Relaxed structures from a DFT study of these cases:
- a P vacancy with added O near the interface of Al2O3 on In-terminated InP(001)
- a P vacancy near the interface of Al2O3 on In-terminated InP(001)

They can include metastable forms and reference structures, such as a clean host or a free molecule. Learned potentials proposed many of the starting structures, and made any amorphous part.

A periodic cell (Al58H2In56O99P47, net moment 1 μB), relaxed in r2SCAN:
262
Lattice="11.8136 0 0 0 11.8136 0 0.3338 0.4991 31.6408" pbc="T T T"
In 6.455 5.714 0.001
In 0.508 0.141 0.066
In 8.989 3.052 0.145
O 7.895 10.855 0.097
In 2.757 3.309 0.213
In 11.503 6.298 0.16
In 6.068 0.043 0.418
In 8.925 9.236 0.9
In 2.939 9.091 1.003
P 4.52 4.754 1.548
P 7.416 1.778 1.702
P 10.292 4.648 1.697
P 1.549 1.718 1.821
P 1.359 7.407 1.844
P 7.318 7.491 1.765
P 10.648 10.783 1.859
P 4.559 10.642 2.04
In 5.902 3.28 3.144
In 8.971 0.31 3.208
In 11.831 3.203 3.192
In 3.068 6.071 3.222
In 8.852 6.098 3.253
In 0.05 9.113 3.315
In 2.981 0.335 3.388
In 5.984 8.992 3.374
P 1.556 4.62 4.704
P 7.388 4.644 4.744
P 10.367 7.586 4.721
P 7.511 10.573 4.696
P 4.55 1.782 4.75
P 10.378 1.778 4.756
P 4.429 7.582 4.79
P 1.559 10.561 4.796
In 6.009 0.231 6.184
In 11.854 0.253 6.204
In 3.021 3.184 6.239
In 8.894 3.211 6.236
In 0.081 6.13 6.175
In 5.954 6.127 6.242
In 8.936 9.091 6.218
In 3.01 9.099 6.279
P 1.543 1.694 7.705
P 7.452 1.702 7.711
P 4.491 4.653 7.729
P 10.404 4.682 7.687
P 1.52 7.605 7.708
P 7.439 7.626 7.697
P 4.519 10.585 7.696
P 10.403 10.573 7.699
In 3.016 0.209 9.191
In 8.936 0.233 9.186
In 5.989 3.185 9.197
In 11.878 3.193 9.162
In 3.006 6.133 9.177
In 8.933 6.158 9.172
In 5.966 9.097 9.187
In 11.864 9.093 9.184
P 4.498 1.701 10.65
P 10.425 1.712 10.657
P 1.52 4.68 10.656
P 7.479 4.678 10.672
P 4.494 7.591 10.654
P 10.404 7.615 10.681
P 1.524 10.548 10.686
P 7.457 10.563 10.656
In 6.005 0.252 12.124
In 3.011 3.188 12.091
In 9.003 3.228 12.144
In 2.963 8.996 12.132
In 8.913 9.085 12.145
In 11.872 0.238 12.174
In 5.983 6.143 12.156
In 11.873 6.141 12.174
P 4.473 10.518 13.481
P 1.533 1.78 13.609
P 7.49 1.776 13.567
P 4.484 4.632 13.593
P 10.352 10.578 13.628
P 10.484 4.652 13.721
P 1.519 7.554 13.736
P 7.489 7.581 13.653
In 3.065 0.238 14.914
In 5.947 9.118 14.992
In 8.939 0.336 15.092
In 5.977 3.184 15.066
In 11.765 9.062 15.13
In 2.915 5.894 15.161
In 8.959 6.091 15.18
In 0.22 3.27 15.276
O 1.858 4.36 16.272
P 4.631 1.52 16.445
P 1.448 10.734 16.381
P 7.19 10.841 16.441
P 4.553 7.473 16.453
P 7.451 4.58 16.644
P 10.47 1.707 16.67
P 10.419 7.548 16.717
In 2.938 9.038 17.46
In 8.743 9.212 17.506
In 2.981 3.013 17.551
In 6.334 6.434 17.973
In 0.349 0.428 18.181
In 8.865 3.008 18.185
O 1.432 7.9 18.363
In 6.006 0.385 18.467
In 0.205 6.197 18.492
O 7.251 8.152 18.582
O 1.449 2.138 18.683
O 7.772 1.412 19.125
O 4.351 3.339 19.103
H 9.596 4.097 19.314
O 2.639 10.114 19.3
O 8.583 10.266 19.362
O 3.395 6.023 19.641
O 4.244 0.68 19.732
Al 1.265 8.969 19.739
O 5.594 10.267 19.814
O 0.716 4.628 19.912
Al 7.099 9.316 19.922
Al 4.575 4.822 19.969
O 6.077 5.793 19.968
O 11.376 9.342 19.995
O 11.527 11.794 20.099
Al 1.083 2.943 20.207
Al 10.069 10.669 20.32
Al 3.926 10.836 20.309
Al 4.312 2.228 20.716
O 11.645 6.946 20.652
Al 7.925 1.415 20.938
O 11.374 2.478 20.977
O 6.2 2.167 21.083
Al 3.055 6.8 21.122
O 2.206 8.304 21.098
O 2.547 2.909 21.21
O 9.496 0.457 21.323
Al 0.408 5.503 21.402
O 7.113 8.235 21.375
Al 6.162 6.708 21.531
Al 10.904 8.35 21.513
O 4.702 4.002 21.554
O 9.513 9.568 21.615
O 8.485 3.057 21.677
Al 11.333 0.813 21.801
O 3.133 10.63 21.976
Al 10.215 3.259 22.112
Al 6.643 3.666 22.096
O 2.08 5.644 22.123
O 4.5 6.905 22.131
O 7.259 11.945 22.112
O 4.225 1.155 22.32
O 10.875 4.887 22.395
O 1.2 0.894 22.541
O 6.866 5.427 22.547
Al 3.017 4.06 22.573
O 9.8 7.395 22.642
Al 2.109 9.24 22.619
Al 8.409 8.574 22.682
O 0.29 9.055 22.682
Al 5.9 1.053 22.785
Al 8.905 11.507 22.996
Al 2.811 12.116 22.988
O 10.796 11.465 23.213
O 10.925 2.282 23.417
O 6.437 2.661 23.541
Al 10.184 6.019 23.642
O 1.556 3.715 23.747
O 2.837 8.091 23.784
Al 0.99 2.027 23.947
O 4.1 4.727 23.853
O 8.48 9.983 23.864
Al 3.764 6.545 23.957
O 7.544 7.7 24.021
Al 11.726 10.224 23.982
O 8.755 1.112 24.134
Al 7.162 6.007 24.243
O 1.744 10.328 24.234
O 8.869 5.187 24.44
O 2.741 1.221 24.531
O 6.082 0.422 24.563
O 11.664 6.351 24.586
Al 7.252 1.735 24.78
Al 1.123 5.088 24.862
O 5.257 6.822 24.858
Al 10.224 1.625 25.078
Al 2.356 8.964 25.25
Al 8.119 8.95 25.291
O 12.011 1.415 25.399
Al 4.975 4.548 25.379
O 6.717 4.747 25.412
O 2.563 5.932 25.377
O 10.944 9.558 25.409
O 6.308 9.558 25.58
O 9.393 7.583 25.751
Al 8.448 4.121 25.89
Al 11.314 7.758 25.868
O 10.147 3.307 25.963
Al 5.363 8.152 26.045
Al 6.031 11.237 26.038
Al 3.645 1.383 26.05
O 4.559 2.953 26.119
O 7.754 2.489 26.234
O 0.99 4.263 26.443
O 1.197 8.306 26.379
O 3.686 8.734 26.364
O 9.679 0.458 26.471
O 4.519 11.799 26.729
O 8.542 9.718 26.897
Al 10.22 10.514 26.88
Al 0.71 0.964 26.985
O 4.458 5.311 27.008
Al 2.577 5.07 27.136
Al 11.359 3.578 27.232
O 11.053 6.523 27.191
Al 9.287 6.635 27.233
O 6.523 7.446 27.241
O 12.024 11.163 27.232
O 2.349 1.427 27.298
O 8.607 5.037 27.433
O 6.891 12.074 27.393
Al 8.378 1.279 27.576
Al 2.56 8.07 27.748
Al 4.779 3.628 27.884
O 11.5 1.982 28.036
O 1.889 6.408 28.102
Al 5.519 6.314 28.262
Al 7.624 8.852 28.253
O 3.036 3.777 28.365
O 10.777 9.417 28.414
O 4.119 7.529 28.545
Al 5.353 12.143 28.522
O 4.855 2.054 28.611
O 6.126 4.613 28.639
Al 12.049 6.121 28.551
O 6.054 9.679 28.624
O 8.535 2.666 28.749
O 8.81 7.466 28.657
O 11.637 4.418 28.813
Al 0.379 10.355 28.766
Al 3.036 1.905 28.929
Al 7.856 4.246 28.904
O 1.969 9.509 28.854
O 9.191 12.112 29.018
O 3.655 11.93 29.328
Al 10.636 1.213 29.412
Al 5.143 8.544 29.568
Al 9.985 8.393 29.674
O 11.443 7.1 29.803
O 8.446 9.535 29.765
O 6.097 7.084 29.925
O 11.773 11.702 29.895
Al 2.994 10.49 29.97
Al 8.024 11.205 29.985
O 6.424 12.021 30.009
O 1.721 2.146 30.143
Al 0.55 3.488 30.166
O 8.11 4.829 30.609
O 10.896 2.475 30.721
O 4.146 9.363 30.715
H 4.284 3.004 30.862
O 1.268 4.737 31.186
O 10.366 8.447 31.426
O 2.098 10.833 31.436

A periodic cell (Al58H2In56O99P47, net moment 1 μB), relaxed in r2SCAN:
262
Lattice="11.8136 0 0 0 11.8136 0 0.3338 0.4991 31.6408" pbc="T T T"
In 6.436 5.732 -0.001
In 0.507 0.148 0.073
In 8.972 3.068 0.141
O 7.883 10.865 0.117
In 2.753 3.325 0.23
In 11.502 6.3 0.165
In 6.054 0.051 0.436
In 8.914 9.238 0.907
In 2.923 9.088 0.988
P 4.509 4.769 1.548
P 7.403 1.792 1.699
P 10.276 4.655 1.692
P 1.538 1.726 1.821
P 1.347 7.414 1.842
P 7.299 7.497 1.76
P 10.638 10.79 1.853
P 4.535 10.64 2.033
In 5.885 3.287 3.143
In 8.956 0.315 3.198
In 11.807 3.204 3.188
In 3.049 6.077 3.223
In 8.832 6.1 3.248
In 11.847 9.117 3.31
In 2.962 0.332 3.388
In 5.961 8.994 3.369
P 4.533 1.782 4.738
P 10.358 1.778 4.749
P 1.533 4.622 4.691
P 7.371 4.647 4.738
P 10.348 7.586 4.708
P 7.495 10.573 4.678
P 4.409 7.584 4.785
P 1.539 10.56 4.792
In 5.992 0.226 6.17
In 11.83 0.249 6.198
In 2.995 3.182 6.22
In 8.871 3.208 6.23
In 5.93 6.124 6.236
In 11.869 6.127 6.167
In 8.914 9.088 6.204
In 2.985 9.093 6.276
P 1.519 1.697 7.685
P 7.43 1.695 7.698
P 4.463 4.644 7.708
P 10.381 4.677 7.676
P 1.493 7.597 7.7
P 7.418 7.624 7.68
P 4.501 10.582 7.677
P 10.376 10.568 7.684
In 3 0.216 9.162
In 8.911 0.224 9.177
In 5.955 3.172 9.177
In 11.85 3.182 9.152
In 2.974 6.111 9.162
In 8.903 6.152 9.158
In 5.941 9.089 9.17
In 11.833 9.087 9.174
P 4.477 1.69 10.642
P 10.397 1.702 10.646
P 1.498 4.655 10.648
P 7.442 4.662 10.641
P 4.471 7.568 10.621
P 1.506 10.563 10.641
P 7.418 10.564 10.639
P 10.369 7.607 10.662
In 5.979 0.246 12.13
In 2.98 3.157 12.093
In 8.952 3.212 12.122
In 5.948 6.116 12.133
In 11.833 6.115 12.15
In 2.941 9 12.064
In 8.867 9.078 12.122
In 11.867 0.237 12.156
P 4.45 10.484 13.456
P 1.514 1.764 13.638
P 7.458 1.769 13.586
P 4.451 4.61 13.591
P 1.478 7.597 13.634
P 7.443 7.56 13.617
P 10.336 10.57 13.572
P 10.422 4.628 13.676
In 2.976 11.935 14.902
In 2.869 5.968 15.048
In 5.922 9.091 14.981
In 8.987 0.343 15.059
In 5.954 3.207 15.096
In 11.651 8.975 15.081
In 8.966 6.131 15.151
In 0.18 3.306 15.268
O 1.578 4.671 16.194
P 4.819 1.241 16.323
P 1.345 10.626 16.364
P 7.396 10.661 16.386
P 4.489 7.496 16.451
P 7.457 4.583 16.638
P 10.482 1.692 16.696
P 10.534 7.38 16.722
In 8.88 9.021 17.549
In 2.857 9.016 17.557
In 6.309 6.442 17.918
In 3.358 2.002 18.062
In 8.881 3.018 18.179
In 1.688 5.525 18.182
In 0.304 12.095 18.206
O 1.423 7.621 18.334
In 6.312 11.971 18.356
O 7.249 8.127 18.603
O 1.451 1.959 18.802
O 7.807 1.407 19.16
O 4.483 3.294 19.188
O 2.833 10.217 19.164
O 8.564 10.259 19.345
H 9.546 4.059 19.381
O 4.203 0.784 19.715
O 3.351 5.931 19.652
Al 0.798 8.265 19.809
O 5.699 10.393 19.826
O 0.74 4.576 19.875
O 11.148 9.219 19.945
Al 7.117 9.31 19.92
Al 4.628 4.788 20.002
O 6.043 5.844 19.954
O 11.516 11.692 20.15
Al 1.107 2.884 20.26
Al 10.01 10.666 20.327
Al 3.965 10.894 20.258
Al 4.4 2.243 20.832
O 11.746 7.053 20.835
Al 7.934 1.42 20.972
O 11.383 2.457 20.999
O 2.198 8.301 20.967
Al 3.057 6.808 21.141
O 6.236 2.172 21.159
O 2.588 2.914 21.239
O 9.498 0.483 21.335
Al 0.404 5.488 21.345
O 7.094 8.263 21.397
Al 6.173 6.718 21.526
O 4.732 4.02 21.609
Al 10.801 8.41 21.616
O 8.494 3.069 21.724
O 9.448 9.662 21.703
Al 11.341 0.778 21.79
O 3.153 10.642 21.924
Al 10.225 3.255 22.126
O 2.079 5.63 22.089
O 4.506 6.906 22.103
Al 6.696 3.672 22.158
O 7.276 11.943 22.151
O 10.856 4.911 22.338
O 4.259 1.12 22.355
O 1.207 0.903 22.542
Al 2.1 9.264 22.49
Al 3.017 4.077 22.597
O 6.881 5.453 22.558
O 0.279 9.138 22.646
O 9.728 7.425 22.662
Al 8.339 8.627 22.738
Al 5.93 1.044 22.845
Al 8.916 11.508 23.016
Al 2.808 12.083 23.007
O 10.801 11.506 23.24
O 10.94 2.337 23.457
O 6.443 2.676 23.6
Al 10.174 6.024 23.616
O 2.803 8.103 23.693
O 1.557 3.737 23.752
O 4.09 4.752 23.876
O 8.46 10.017 23.929
Al 0.994 2.042 23.951
Al 3.747 6.568 23.981
Al 11.759 10.282 23.99
O 7.518 7.735 24.064
O 8.769 1.134 24.151
O 1.782 10.381 24.181
Al 7.149 6.04 24.262
O 8.866 5.214 24.442
O 2.748 1.237 24.534
O 6.105 0.431 24.604
O 11.645 6.37 24.562
Al 7.275 1.742 24.825
O 5.249 6.864 24.845
Al 1.11 5.116 24.859
Al 10.236 1.655 25.093
Al 2.36 8.983 25.175
Al 8.111 8.975 25.34
O 12.023 1.427 25.408
Al 4.986 4.528 25.379
O 6.719 4.774 25.422
O 2.541 5.984 25.361
O 10.957 9.594 25.397
O 6.312 9.585 25.615
O 9.395 7.622 25.767
Al 8.459 4.149 25.9
Al 11.311 7.788 25.854
O 10.156 3.34 25.974
Al 3.643 1.39 26.061
O 4.568 2.951 26.128
Al 5.364 8.175 26.05
Al 6.038 11.255 26.08
O 7.766 2.522 26.264
O 1.204 8.338 26.321
O 3.68 8.766 26.3
O 0.996 4.294 26.441
O 9.684 0.488 26.491
O 4.521 11.818 26.755
O 8.552 9.751 26.926
Al 10.229 10.543 26.885
Al 0.712 0.989 26.999
O 4.453 5.324 26.984
Al 2.577 5.1 27.133
Al 11.368 3.609 27.241
O 11.066 6.555 27.184
Al 9.298 6.665 27.244
O 6.545 7.458 27.225
O 12.026 11.186 27.233
O 2.352 1.449 27.311
O 8.617 5.067 27.439
O 6.895 12.11 27.418
Al 8.387 1.307 27.603
Al 2.561 8.112 27.696
Al 4.775 3.649 27.888
O 11.502 2.012 28.042
O 1.895 6.453 28.081
Al 5.529 6.333 28.238
Al 7.641 8.877 28.277
O 3.034 3.809 28.363
O 10.787 9.438 28.417
Al 12.061 6.157 28.549
O 4.135 7.571 28.473
Al 5.353 12.181 28.546
O 4.852 2.086 28.63
O 6.129 4.634 28.618
O 6.07 9.692 28.631
O 8.82 7.489 28.672
O 8.546 2.698 28.769
O 11.65 4.452 28.816
O 1.979 9.539 28.82
Al 0.385 10.38 28.767
Al 3.034 1.933 28.945
Al 7.857 4.274 28.907
O 9.191 12.142 29.041
O 3.658 11.958 29.346
Al 10.64 1.242 29.422
Al 5.137 8.557 29.55
Al 10 8.415 29.686
O 11.46 7.132 29.804
O 8.462 9.56 29.782
O 6.072 7.088 29.911
O 11.779 11.729 29.89
Al 2.993 10.506 29.959
Al 8.026 11.229 30.005
O 6.423 12.04 30.023
O 1.714 2.172 30.145
Al 0.548 3.517 30.177
O 8.097 4.856 30.609
O 10.893 2.506 30.724
O 4.132 9.363 30.696
H 4.264 3.02 30.86
O 1.268 4.764 31.192
O 10.365 8.451 31.438
O 2.081 10.83 31.418

A periodic cell (Al58H2In56O99P47, charge -1), relaxed in r2SCAN:
262
Lattice="11.8136 0 0 0 11.8136 0 0.3338 0.4991 31.6408" pbc="T T T"
In 6.452 5.702 0.003
In 0.5 0.129 0.071
In 8.982 3.043 0.143
O 7.889 10.845 0.098
In 2.753 3.3 0.224
In 11.499 6.285 0.158
In 6.06 0.032 0.418
In 8.916 9.221 0.899
In 2.929 9.076 1.001
P 4.51 4.748 1.543
P 7.404 1.771 1.695
P 10.278 4.639 1.689
P 1.533 1.708 1.817
P 1.347 7.396 1.838
P 7.304 7.48 1.758
P 10.635 10.771 1.854
P 4.545 10.632 2.032
In 5.883 3.266 3.144
In 8.954 0.296 3.205
In 11.806 3.187 3.19
In 3.05 6.057 3.224
In 8.834 6.084 3.251
In 11.846 9.098 3.313
In 2.961 0.318 3.386
In 5.965 8.98 3.37
P 4.527 1.767 4.739
P 10.355 1.763 4.75
P 1.53 4.603 4.689
P 7.367 4.632 4.734
P 10.346 7.57 4.709
P 7.492 10.558 4.683
P 4.409 7.571 4.779
P 1.539 10.546 4.788
In 5.984 0.211 6.179
In 11.829 0.234 6.205
In 2.986 3.162 6.23
In 8.866 3.194 6.236
In 5.928 6.112 6.24
In 11.866 6.109 6.172
In 8.911 9.072 6.213
In 2.984 9.08 6.279
P 1.515 1.675 7.695
P 7.418 1.686 7.696
P 4.447 4.642 7.7
P 10.376 4.663 7.677
P 1.49 7.584 7.692
P 7.415 7.609 7.684
P 4.494 10.568 7.684
P 10.376 10.551 7.683
In 2.987 0.188 9.193
In 8.906 0.215 9.175
In 5.934 3.169 9.174
In 11.845 3.17 9.166
In 2.966 6.107 9.177
In 8.905 6.14 9.176
In 5.936 9.075 9.183
In 11.833 9.067 9.181
P 4.454 1.699 10.638
P 10.385 1.687 10.637
P 1.482 4.661 10.65
P 7.417 4.658 10.629
P 4.46 7.565 10.634
P 7.423 10.548 10.633
P 10.384 7.589 10.674
P 1.496 10.52 10.664
In 5.966 0.242 12.103
In 2.931 3.143 12.113
In 8.942 3.215 12.111
In 5.95 6.121 12.146
In 2.927 8.966 12.124
In 8.882 9.066 12.129
In 11.86 0.233 12.168
In 11.816 6.083 12.205
P 4.432 10.517 13.446
P 7.47 1.728 13.549
P 1.42 1.803 13.628
P 4.466 4.588 13.578
P 7.437 7.582 13.625
P 10.337 10.547 13.593
P 10.385 4.593 13.674
P 1.507 7.518 13.724
In 2.966 12.04 14.841
In 5.969 9.194 14.964
In 8.945 0.302 15.089
In 5.974 3.146 15.056
In 8.971 6.124 15.142
In 11.693 8.988 15.116
In 3.057 5.986 15.156
In 0.24 3.481 15.442
P 1.359 10.737 16.336
P 4.654 1.385 16.379
P 4.574 7.645 16.45
P 7.277 10.763 16.47
P 10.419 1.683 16.638
P 7.432 4.575 16.608
P 10.51 7.417 16.731
O 2.754 4.885 16.981
In 3.091 2.869 17.543
In 8.835 9.088 17.516
In 2.9 9.164 17.472
In 6.309 6.439 17.894
In 8.83 2.956 18.137
In 0.301 0.448 18.151
O 1.482 7.82 18.326
In 6.017 0.294 18.445
In 1.566 5.8 18.373
O 7.29 8.088 18.584
O 1.483 2.116 18.703
O 7.728 1.372 19.136
O 4.385 3.284 19.148
O 2.531 10.073 19.332
H 9.485 3.997 19.35
O 8.567 10.228 19.365
O 3.302 5.962 19.721
O 4.256 0.634 19.752
Al 1.141 8.712 19.809
O 5.546 10.189 19.78
O 0.726 4.63 19.881
O 5.994 5.85 19.933
Al 7.083 9.282 19.879
Al 4.58 4.785 19.976
O 11.297 9.332 19.962
O 11.515 11.794 20.094
Al 1.105 2.923 20.214
Al 10.048 10.679 20.294
Al 3.87 10.783 20.282
Al 4.333 2.197 20.719
O 11.933 7.146 20.785
Al 7.92 1.415 20.934
O 11.394 2.492 20.986
O 6.206 2.171 21.114
O 2.343 8.342 21.115
O 2.562 2.918 21.219
Al 3.078 6.805 21.232
O 9.498 0.486 21.322
Al 0.426 5.568 21.354
O 7.128 8.24 21.37
Al 6.182 6.71 21.512
Al 10.917 8.422 21.549
O 4.714 4.022 21.576
O 8.486 3.064 21.695
O 9.524 9.657 21.677
Al 11.341 0.805 21.765
O 3.155 10.665 21.995
Al 10.221 3.28 22.098
Al 6.665 3.665 22.111
O 7.262 11.944 22.117
O 2.092 5.623 22.151
O 4.541 6.886 22.169
O 4.231 1.199 22.344
O 10.875 4.935 22.313
O 1.2 0.91 22.542
O 6.897 5.435 22.529
Al 3.038 4.049 22.591
O 9.81 7.429 22.614
Al 2.148 9.277 22.621
Al 8.406 8.608 22.681
O 0.328 9.155 22.666
Al 5.911 1.064 22.787
Al 8.921 11.5 22.979
Al 2.82 12.148 22.986
O 10.809 11.519 23.24
O 10.928 2.353 23.441
O 6.442 2.676 23.564
Al 10.2 6.036 23.6
O 1.573 3.718 23.763
O 2.848 8.096 23.789
Al 0.974 2.045 23.941
O 4.112 4.726 23.884
O 8.474 10.001 23.888
Al 3.779 6.545 24.004
O 7.563 7.71 24.017
Al 11.76 10.282 23.996
O 8.761 1.114 24.129
Al 7.181 6.018 24.229
O 1.774 10.349 24.266
O 8.896 5.201 24.421
O 2.743 1.232 24.538
O 6.086 0.429 24.569
O 11.668 6.361 24.566
Al 7.266 1.733 24.783
Al 1.13 5.099 24.856
O 5.279 6.841 24.871
Al 10.229 1.63 25.064
Al 2.366 8.972 25.255
Al 8.125 8.958 25.297
O 12.014 1.411 25.395
Al 5.011 4.513 25.382
O 6.745 4.758 25.401
O 2.562 5.949 25.386
O 10.96 9.572 25.399
O 6.316 9.563 25.591
O 9.403 7.598 25.755
Al 8.471 4.127 25.878
Al 11.321 7.768 25.859
O 10.156 3.312 25.968
Al 6.039 11.243 26.039
Al 3.652 1.376 26.051
O 4.588 2.933 26.13
Al 5.373 8.16 26.06
O 7.766 2.497 26.233
O 0.997 4.272 26.441
O 1.204 8.307 26.379
O 3.693 8.737 26.372
O 9.686 0.462 26.471
O 4.525 11.794 26.736
O 8.55 9.722 26.903
Al 10.226 10.519 26.875
Al 0.717 0.966 26.98
O 4.472 5.299 26.997
Al 2.587 5.071 27.132
Al 11.369 3.58 27.23
O 11.066 6.526 27.181
Al 9.3 6.64 27.229
O 6.537 7.447 27.248
O 12.032 11.165 27.231
O 2.357 1.426 27.3
O 8.617 5.043 27.425
O 6.897 12.081 27.393
Al 8.388 1.283 27.572
Al 2.566 8.068 27.747
Al 4.786 3.622 27.889
O 11.509 1.984 28.033
O 1.899 6.407 28.103
Al 5.53 6.308 28.258
Al 7.633 8.85 28.256
O 3.043 3.777 28.36
O 10.785 9.418 28.41
Al 12.056 6.122 28.545
O 4.128 7.521 28.538
Al 5.357 12.143 28.524
O 4.858 2.053 28.623
O 6.136 4.608 28.634
O 6.061 9.673 28.627
O 8.548 2.67 28.746
O 8.822 7.465 28.657
O 11.641 4.42 28.812
Al 0.386 10.356 28.763
Al 3.039 1.903 28.933
Al 7.868 4.248 28.896
O 1.975 9.507 28.851
O 9.194 12.114 29.019
O 3.659 11.926 29.33
Al 10.641 1.214 29.407
Al 5.148 8.536 29.568
Al 9.995 8.393 29.672
O 11.454 7.103 29.797
O 8.456 9.535 29.763
O 6.101 7.075 29.923
O 11.776 11.701 29.89
Al 2.998 10.485 29.97
Al 8.028 11.205 29.985
O 6.427 12.017 30.006
O 1.719 2.144 30.138
Al 0.55 3.486 30.167
O 8.113 4.828 30.602
O 10.895 2.474 30.716
O 4.146 9.352 30.711
H 4.271 2.988 30.865
O 1.268 4.735 31.184
O 10.364 8.437 31.424
O 2.094 10.824 31.43
